Simulation summary

r2SCAN+rVV10//rev-vdW-DF2 run on the reaction CoCp2(g) + 5/7 (CH3)3CNH2(g) → Co(s) + 15/7 CpH(g) + 5/7 CH3C(CH2)NH2(g) (remark: this method missed its lab check, putting depositions too far uphill) finished: ΔE_elec of reaction = 1.20 eV, free energy change of the reaction at 200 °C, 1 bar of each gas = 0.22 eV, free energy change of the reaction at 300 °C, 1 bar of each gas = 0.03 eV, free energy change of the reaction at 400 °C, 1 bar of each gas = -0.15 eV
rev-vdW-DF2//r2SCAN+rVV10 run on ZnEt2 adsorbed on bare amorphous Al2O3, molecular adsorption, coverage 0.90 nm⁻² (remark: not checked against measurements; one small patch, and a learned potential made the glass; at best metastable, as a reacted form is lower in r2SCAN+rVV10; a bond of the surface opens) finished: Ead (negative values indicate attraction to the surface) = -1.16 eV
optB88-vdW on rev-vdW-DF2 geometries run on bare TiC(100), ordered monolayer of the thiol C18H38S (R-SH → RS* + ½ H2, R = octadecyl), 5.36 molecules per nm², 1 per cell (remark: not checked against measurements) finished: per-molecule reaction energy ΔEr (from the uncoated surface and gaseous reactant, ΔEr < 0 favorable) = -2.67 eV
DFT-r2SCAN run on grain-boundary diffusion of La along the Σ11 (113)[1-10] symmetric tilt boundary of fcc Rh (remark: this method missed its lab check) finished: Em of the La–vacancy complex on Rh sites, ∥ [1-10] = 3.14 eV, Em of the La–vacancy complex on Rh sites, ∥ [33-2] = 3.55 eV
LAK on r2SCAN geometries run on amorphous In-Ga-Zn oxide (In:Ga:Zn = 1:1:2), Ga atom (bonded to 4 O; 2.43 Å from the defect) at interstitial H (charge -1; as H on metal; nearest metals Ga at 1.7 Å, Zn at 1.8 Å, Zn at 2.3 Å, Ga at 2.4 Å and Ga at 3.5 Å) (remark: such values missed their lab check; a learned potential made the glass; usually not the lowest form at this charge) finished: gallium-71 quadrupolar coupling C_Q = 16.5 MHz
LC-ωPBE-D3(BJ)/SMD//B3LYP-D4 run on the aqueous cleavage of the Ge-Si bond of GeH2(SiH3)-SiH3 (a cluster model of SiGe) by HF2⁻, 4 further explicit waters, etchant at 1 mol/L, direct path with no adduct (remark: this method missed its lab check) finished: ΔG of the reactant complex vs. separated reactants (25 °C) = 26.3 kJ/mol, G(TS) − G(separated reactants) at 25 °C for forming Ge-F, breaking Ge-Si and transferring H = 166.6 kJ/mol, ΔG of the product complex vs. separated reactants (25 °C) = 22.2 kJ/mol
PBEsol ΔSCF on r2SCAN geometries run on amorphous Ta2O5 between TiN(001) electrodes with 5.2 more O per nm², Ta atom (bonded to 5 O at 1.83 to 2.14 Å; 2.4 Å from the defect's centre; 3.3 Å into the amorphous Ta2O5 from the electrode's outer plane) at an O vacancy (1.9 Å into the amorphous Ta2O5 from the electrode's outer plane) in a stack (remark: atoms' shifts narrowly missed their lab check; one small model of the interface; a lower structure may be missing; the oxide's binding energies are probably too high) finished: Fermi-referenced Ta 4f binding energy of the solid minus the vacuum-referenced value for TaF5 gas = -10.14 eV
DFT-HSE06 run on normal Si–Si bond plus one extra H atom near the interface of SiO2 with Si0.75Ge0.25(001) pseudomorphically strained to Si, d_int = 1.6 Å (in Si0.75Ge0.25, from interface #1) (remark: one site in one model; not checked against measurements) finished: binding energy of H relative to an interstitial H 8.3 Å into the Si0.75Ge0.25, EF at the VBM of Si0.75Ge0.25 (positive = bound) = 0.40 eV, energy gained by moving H from an interstitial site 8.3 Å into Si0.75Ge0.25 to the bound site, EF at the gap centre of Si0.75Ge0.25 = 0.39 eV
r2SCAN on r2SCAN+rVV10 geometries run on HfAl2O5 glass, reaction Al-O + HCl → Al-Cl + H-O of one molecule with one Al-O bond, at one typical 1.8 Å bond of the attacked AlO5 unit, leaving O shared by 2 Al and 1 Hf, its other bonds at 101° and 103° to this one (remark: the same calculation in r2SCAN+rVV10 missed its lab check on reaction energies; a learned potential made the glass; other bonds change too; the search is unsure in glasses with a metal; the molecule falls apart with no barrier; the attacked bond doesn't fully break; includes a lasting rearrangement of the glass) finished: overall reaction energy from the free gas molecule and guest-free glass to the product (negative if downhill) = 2.96 eV
r2SCAN+rVV10 run on Si(111)(2×2) + 2.6 Br/nm², adsorbed on the bare adatom–rest-atom surface, removal of one surface atom as SiBr(g), 1.53 nm² slab cell (remark: not checked against measurements; an upper bound) finished: ΔE_rem (minimum over sites found, any ligands supplied by the surface) = 4.41 eV
ωB97M-V//ωB97X-D3(BJ) run on Rh(C2H4)2(acac) + SiH2Cl2 → Rh(SiH2Cl)(C2H4)2(acac)Cl (gas phase, oxidative addition), acac: acetylacetonate (remark: this method missed its lab check on activation energies; part of the path wasn't followed, so the barrier may be higher) finished: singlet TS enthalpy relative to isolated reactants (T = 298 K) = 66.7 kJ/mol
DFT-HSE06 run on ordered Hf0.5Zr0.5O2 [#7], Ta_Hf–Ga_Hf, polar orthorhombic phase, Hf and Zr in alternate (001) planes, charge +1, spin 1/2, about C1 symmetry, nucleus: Ta with 7 O at 1.92 to 2.27 Å, part of the defect, 4.22 Å from the atom with the most spin (remark: transition-metal guests' couplings missed their lab check; a lower, rearranged state exists; the PAW potential made test molecules' isotropic parts too large; the isotropic part lacks core polarization; in a test radical the isotropic part was over 25% off the all-electron value) finished: A(¹⁸¹Ta) principal component (smallest in magnitude) = -0.16 MHz, ¹⁸¹Ta hyperfine matrix eigenvalue with the middle absolute value = -0.36 MHz, ¹⁸¹Ta hyperfine tensor principal value of largest magnitude = 0.92 MHz
optB88-vdW on rev-vdW-DF2 geometries run on uncoated MgO(100) substrate, ordered monolayer of the phosphonic acid C4H11O3P (R-PO(OH)2 → RPO3H* + H*, R = butyl, H* on a surface anion), molecular coverage 3.25 nm⁻², 2 per periodic cell (remark: not checked against measurements) finished: per-molecule reaction energy ΔEr (from the uncoated surface and gaseous reactant, ΔEr < 0 favorable) = -2.83 eV
LAK on r2SCAN geometries run on Ga2O3 in the amorphous phase, Ga atom (bonded to 4 O; 3.13 Å from the defect) at an O vacancy with one H 2.1 Å away (charge -1; as H on metal; the missing O was bonded to 3 Ga; the metals nearest to the vacant site are Ga at 1.4 Å, Ga at 1.6 Å, Ga at 2.2 Å, Ga at 3.2 Å and Ga at 3.6 Å) (remark: such values missed their lab check; a learned potential made the glass; metals trap two of the electrons) finished: gallium-71 quadrupolar coupling C_Q = 30.5 MHz
LC-ωPBE-D3(BJ)/SMD//B3LYP-D4 run on reaction of F⁻(aq) with the silicon nitride model cage Si4(NH)6 that breaks the Si–N bond of Si(OH)-NH at one corner (remaining corners terminated with H), 3 extra explicit H2O, [etchant] = 1 M, associative pathway (remark: this method missed its lab check) finished: Gibbs free energy of the intermediate (adduct) relative to the separated reactants at 25 °C = 36.5 kJ/mol, ΔG(TS2, Si–N cleavage + 2 H transfers) vs. separated reactants at 25 °C = 53.7 kJ/mol
ωB97M-V/SMD//B3LYP-D4 run on TS2 for aqueous cleavage of the Zr-O bond of ZrF3-OZr(OH)3 (ZrO2 cluster model) by H2O2 with its O-O bond intact, 3 further explicit waters, etchant at 1 mol/L, a path on which the metal first binds the new group; at this point: H transfer finished: bond order (Wiberg) of the Zr–O linkage to the departing fragment = 0.45